compound & space group & case & method & remark & result \\
\hline
clean (10$\bar{1}$0) surface of wurtzite ZnO & - & surface O atom (bonded to 3 Zn, and to Sn of the adsorbate; 0.1 Å below the adsorbate-free surface's top heavy atom) beside the adsorbed product of the step Sn(NMe2)4 → Sn(NMe2)3* + NMe2*, at a coverage of 0.75/nm² & PBEsol ΔSCF on r²SCAN+rVV10 geometries & its lab check passed, but had no case like this; the product may have lower forms & O 1s core-level binding energy (CLBE, from the surface's pre-adsorption vacuum level, aligned to one measured peak) 535.63 eV; binding energy offset of the oxygen 1s photoemission peak from the substrate's own peak 0.02 eV \\
unsupported 6-cation-layer Hf$_{0.5}$Zr$_{0.5}$O$_2$ (001) slab cleaved from the antipolar Pbca phase & - & indexed on a 10.0 × 5.2 × 5.1 Å cell, Hf and Zr in alternate planes, bare, doped with 1 Si for Hf per 53 Å² cell, dopants in the middle layers & r²SCAN+rVV10 & not checked against measurements & silicon doping energy ΔE for film + SiO2 (α-cristobalite) → doped film + HfO$_2$ (monoclinic) 2.128 eV per Si; absolute value of the change in the vacuum potential jump on dopant incorporation 0.03 eV \\
amorphous form of ZrF$_4$ & - & reaction Zr* + 4 F* + 2 Ga(NMe2)3(g) → Zr vacancy + ZrF2(NMe2)2(g) + 2 GaF(NMe2)2(g) at a top Zr atom (originally bonded to 6 F), in-plane supercell area: 1.39 nm2 & r²SCAN+rVV10 & this method missed its lab check on which materials etch; one site of one small amorphous model & overall reaction energy per atom removed 3.82 eV \\
HfZrO4 & Pc & Al on Zr's site next to Y on Hf's site, polar orthorhombic phase, Hf and Zr in alternate (001) planes, charge -2, atom: Al with 6 O at 1.86 to 2.09 Å, part of the defect & r²SCAN ΔSCF & such values missed their lab check, which had only other elements & Al 2p XPS chemical shift vs. Al on the Hf site (q = -1) -0.20 eV; initial-state component of the Al 2p XPS chemical shift, referenced to aluminum substituting for hafnium in the -1 charge state -0.21 eV; final-state component of the Al 2p CLS (vs. Al_Hf with q = -1) 0.01 eV \\
wurtzite GaN & P63mc & Sc on Ga's site next to Sn on Ga's site, charge +1, atom: N with 2 Ga at 1.95 to 1.96 Å, 1 Sn at 2.03 Å and 1 Sc at 2.10 Å, 2.0 Å from the defect & r²SCAN & - & net Bader charge on N in the ground state -1.64 e; Δq$_{Bader}$(N) relative to the pristine bulk -0.03 e \\
SiI$_2$OH* decomposition to SiIOH* + I* on Mo$_5$Si$_3$(110) & - & - & non-spin-polarized r²SCAN+rVV10//rev-vdW-DF2 & the same calculation in rev-vdW-DF2 missed its lab check; these minima needn't be the lowest & forward barrier height from the neighbouring reactant-side minimum to the transition state 0.328 eV; intrinsic reverse barrier from the local minimum adjoining the transition state on the product side 0.709 eV \\
a-InGaZnO$_4$ with interstitial H & - & E$_F$ at CBM, ½H$_2$ as reference state, 168-atom structure no. 6 & r²SCAN & a learned potential made the glass; the activation energy is too high, to judge by measurements & E$_{form}$,min + E$_{mig}$ (long-range), charge +1 0.20 eV \\
amorphous In-Ga-Zn oxide (In:Ga:Zn = 2:3:1) & - & H atom (neighbours Ga at 1.60 Å (which has 4 O), In at 2.20 Å (4 O); nearest O at 2.34 and 2.46 Å) at an O vacancy holding one H (charge -1; as H on metal; the missing O was bonded to 3 In and 1 Ga; nearest metals Ga at 2.0 Å, In at 2.3 Å, In at 2.3 Å, In at 2.4 Å and Ga at 2.8 Å) & r²SCAN & such values missed their lab check, which had only other elements; a learned potential made the glass; it may ionize in a larger cell; metals trap two of the electrons, and in HSE06 such forms are almost never as stable as charge +1; includes a lasting rearrangement of the glass & ²H C_Q 0.060 MHz; asymmetry parameter η of the electric field gradient tensor 0.32 \\